Computed values

crystal & space group & system & theory & remark & bulk modulus [GPa] & measured \\
\hline
Ba2AuNiSb2 & P-6m2 & - & MACE-MPA-0 (machine-learned potential) & - & 48 & - \\
cubic perovskite GeTiO3 & - & - & rev-vdW-DF2+U & - & 181 & - \\
Ni6BBi2 & Fm-3m & - & PET-OMat-S (machine-learned potential) & - & 129 & - \\
Mg & I4/mmm & - & MEAM (force field) & doubtful: it relaxed to a cell whose proportions differ from the given one's by over 8% & 38 & Mg (P63/mmc): bulk modulus 35.4 GPa (isothermal) \\
C26H8I2F14N2O4 & P-1 & - & r²SCAN+D3(BJ) & - & 11 & - \\
Hg4SSe3 & Pmm2 & - & PET-OMat-S+D3(BJ) (machine-learned potential) & - & 49 & - \\
Mg2GdCu & I4/mmm & on the lattice of Mg2GdAg & DFT (r2SCAN) & - & 38 & - \\
Au5PbGe & P4/mmm & - & DFT (PBEsol) & - & 111 & - \\
Ti2TaRu3 & Cmmm & - & PET-MAD-S 1.6 (machine-learned potential) & - & 164 & - \\
Sr2MgTe3 & P-3m1 & - & PET-OMAD-S (machine-learned potential) & - & 39 & - \\
Fe3Al4 & C2/m & - & PET-OMat-S (machine-learned potential) & doubtful: it relaxed to a cell whose proportions differ from the given one's by over 8% & 124 & - \\
CrCo7 & P-6m2 & - & MACE-MPA-0 (machine-learned potential) & - & 201 & - \\
La12Ga3Al & P4/mmm & - & PET-OMat-S (machine-learned potential) & - & 37 & - \\
Ti4MoCu3 & P4/mmm & - & EAM (force field) & - & 124 & - \\
MgCo2Pb & P4/mmm & - & DFT-LDA & - & 136 & - \\
MgCu2SiS4 & I-42m & - & DFT (r2SCAN) & - & 80 & - \\
Ti4InGaC2 & R-3m & - & DFT (PBEsol) & - & 142 & - \\
BaSrHgPb & F-43m & - & BEEF-vdW & - & 24 & - \\
Cs2RbAsF6 & Fm-3m & - & DFT (PBEsol) & - & 34 & - \\
NbV2CrN4 & Cmmm & - & PET-OMat-S (machine-learned potential) & - & 252 & - \\
HfZrCN & P4mm & - & PET-OMat-S (machine-learned potential) & - & 234 & - \\
Mg3Y3AuSi2 & P-62m & - & DFT (PBEsol) & - & 79 & - \\
Zr4Si2CN & P-3m1 & on the lattice of Ti4Si2CN & MACE-MPA-0 (machine-learned potential) & - & 405 & - \\
Ta2MoGe2Si4 & C2 & - & PET-OMat-S (machine-learned potential) & - & 178 & - \\